With r2SCAN meta-GGA, we obtain for BaZn2InSn intermetallic (I-4m2, #119) a density of 6.596 g/cm³, a mean distance to the nearest neighbour of 2.855 Å, a lattice constant a of 4.641 Å, a lattice constant c of 11.72 Å and a mean distance from the Zn site to its 5 nearest neighbours of 2.792 Å.
Calculations on the lutetium gadolinium oxide LuGdO4 (Cm, #8) with DFT (PBEsol) yield a density of 8.711 g/cm³, a mean distance to the nearest neighbour of 1.972 Å, a lattice constant a of 6.752 Å, a lattice constant b of 3.685 Å, a lattice constant c of 6.106 Å and a β of the conventional cell of 96.14 °.